Within r²SCAN+SOC, the (001) surface of ScGe3 (Cmcm) (5.7 Å film) (remark: doubtful: it includes the strain energy of another functional's geometry) is found to have a surface energy of 1.1 J/m².
the Pt5Ni4(100) surface (C2/m, monoclinic) (film 8.0 angstroms in thickness) was studied in PBEsol, where its work function equals 5.0 eV.
Within PBEsol, BaLaSb (I4/mmm, tetragonal) (remark: doubtful: it relaxed to a cell whose proportions differ from the given one's by over 8%) is found to have a bulk modulus of 35 GPa.
the Sc5Bi(010) surface (Cmmm, orthorhombic) (film 13.9 angstroms in thickness) was studied in HISS (remark: doubtful: it includes the strain energy of another functional's geometry), where its surface energy equals 1.5 J/m².
A neutral vacant tellurium site (next to 2 Hg and 2 Zn) in CdHg2ZnTe4 (P-4m2, tetragonal) (32 atoms/cell) was studied in HSE06, where its calculated widest gap near the Fermi level equals 1.000 eV and its calculated gap between filled and empty levels equals 1.000 eV.
Within HISS, the Cu2Si(10-10) surface (P-62m, hexagonal) (film 9.9 angstroms in thickness) is found to have a work function of 4.7 eV.
Within HSE06, the SrGeN2(110) surface (I-42d, tetragonal) (film 8.0 angstroms in thickness) is found to have a mean distance to the nearest neighbour of 1.991 Å, a distance between the film's outermost nuclei of 6.812 Å and a shortest distance between two atoms of 1.741 Å.
Within PET-MAD-S 1.6 (machine-learned potential), the Zr4NbPd3(110) surface (P4/mmm, tetragonal) (film 4.8 angstroms in thickness) is found to have a surface energy of 1.6 J/m².